Computed values

Within HISS, a F dopant on an O site (FO) in a sheet of NiO2 (1 out of 24) (remark: doubtful: the cell's symmetry or starting geometry may have kept it from a lower structure) is found to have an ionization potential of 9.36 eV.
The (110) surface of ZrPbO4 [I41/a] (3.7 Å film) was studied in PBEsol, where its ionization potential equals 6.50 eV.
Within HSE06, the TlRuF6(11-20) surface [R-3m, rhombohedral] (thickness t = 15.5 Å) is found to have an ionization potential of 9.47 eV.
A sheet of Ge2Bi2Se5 was studied in HSE06, where its ionization potential equals 5.93 eV.